Task: estimate the DFT (r2SCAN) result for Ta2VPt3 (Pmma).
Answer: C11 441 GPa, C12 118 GPa, C13 158 GPa, C22 474 GPa, C23 148 GPa and C33 449 GPa

Q: What does DFT (r2SCAN) give for Cu3AsSe2S2 (#5)?
A: The C44 is 40.8 GPa, the C55 is 27.7 GPa, the C66 is 43.5 GPa, the C15 is -11.1 GPa, the C25 is 1.6 GPa and the C35 is 11.3 GPa.

Q: What does DFT (r2SCAN) give for Mg3NF3 (#221)?
A: The C11 is 236 GPa, the C12 is 61.3 GPa and the C44 is 95.9 GPa.

Task: estimate the DFT (r2SCAN) result for Ti2Ni2Al (P42/mnm).
Answer: C11 244 GPa, C12 121 GPa, C13 125 GPa, C33 235 GPa, C44 64.2 GPa and C66 85.3 GPa

Q: What does DFT (r2SCAN) give for Ti5Si2Sb2 (#64)?
A: The C44 is 51.3 GPa, the C55 is 71.3 GPa and the C66 is 21.0 GPa.

Task: estimate the DFT (r2SCAN) result for CaHf4Rh5 (#123).
Answer: C11 175 GPa, C12 111 GPa, C13 90.4 GPa, C33 213 GPa, C44 43.7 GPa and C66 60.0 GPa

Task: estimate the DFT (r2SCAN) result for LaPtSi3 (#107).
Answer: C11 192 GPa, C12 88.3 GPa, C13 84.9 GPa, C33 214 GPa, C44 73.7 GPa and C66 64.9 GPa

Q: What does r2SCAN+rVV10 give for C16H20Cl2CuN8O6 (#2)?
A: The C44 is 19.1 GPa, the C55 is 13.9 GPa, the C66 is 11.5 GPa, the C14 is 4.7 GPa, the C15 is 6.0 GPa and the C16 is -0.3 GPa.

Q: What does r2SCAN+rVV10 give for OsCl2F2 (#65)?
A: The C44 is 20.1 GPa, the C55 is 20.2 GPa and the C66 is 16.4 GPa.

Task: estimate the DFT (r2SCAN) result for Sr2PtCu3Ge4 (#115).
Answer: C11 131 GPa, C12 39.8 GPa, C13 71.6 GPa, C33 130 GPa, C44 39.9 GPa and C66 28.6 GPa

Task: estimate the DFT (r2SCAN) result for Sr3YMg4 (P4/mmm).
Answer: C11 34.3 GPa, C12 20.3 GPa, C13 19.6 GPa, C33 33.5 GPa, C44 24.0 GPa and C66 26.4 GPa

Task: estimate the r2SCAN+rVV10 result for TbZrSb (#139).
Answer: C11 125 GPa, C12 77.1 GPa, C13 51.9 GPa, C33 174 GPa, C44 46.6 GPa and C66 67.1 GPa

Task: estimate the r2SCAN+rVV10 result for La6AsP2Te3 (C2/m).
Answer: C46 -10.9 GPa

Q: What does DFT (r2SCAN) give for La2ScRhO6 (P21/c)?
A: The C46 is -2.1 GPa.

Q: What does DFT (r2SCAN) give for ordered Ta0.5Nb0.5NiB (#38)?
A: The C11 is 460 GPa, the C12 is 208 GPa, the C13 is 134 GPa, the C22 is 405 GPa, the C23 is 166 GPa and the C33 is 493 GPa.

Task: estimate the DFT (r2SCAN) result for Ca4YAg5 (#123).
Answer: C11 64.7 GPa, C12 35.2 GPa, C13 33.6 GPa, C33 65.0 GPa, C44 18.7 GPa and C66 22.2 GPa

Q: What does r2SCAN+rVV10 give for USnBr6 (P-1)?
A: The C44 is 4.6 GPa, the C55 is 4.6 GPa, the C66 is 3.6 GPa, the C14 is 0.4 GPa, the C15 is 0.5 GPa and the C16 is -0.5 GPa.

Task: estimate the DFT (r2SCAN) result for Zr2PdCu (#38).
Answer: C11 200 GPa, C12 115 GPa, C13 113 GPa, C22 165 GPa, C23 104 GPa and C33 204 GPa

Task: estimate the r2SCAN+rVV10 result for CaIn2As2 (#194).
Answer: C11 106 GPa, C12 30.4 GPa, C13 30.5 GPa, C33 102 GPa and C44 30.7 GPa

Q: What does DFT (r2SCAN) give for YS2 (P21/c)?
A: The C11 is 177 GPa, the C12 is 57.9 GPa, the C13 is 44.6 GPa, the C22 is 140 GPa, the C23 is 53.7 GPa and the C33 is 140 GPa.

Q: What does DFT (r2SCAN) give for Y4Au3Al (#25)?
A: The C44 is 44.5 GPa, the C55 is 4.1 GPa and the C66 is 49.9 GPa.

Q: What does DFT (r2SCAN) give for RhAuIn4 (P4/mmm)?
A: The C11 is 127 GPa, the C12 is 73.2 GPa, the C13 is 73.4 GPa, the C33 is 120 GPa, the C44 is 30.2 GPa and the C66 is 26.8 GPa.

Task: estimate the r2SCAN+U result for Sr3V2O6 (#2).
Answer: C45 21.3 GPa, C46 19.5 GPa and C56 18.9 GPa

Task: estimate the DFT (r2SCAN) result for La4Pd10In21 (#12).
Answer: C46 -2.3 GPa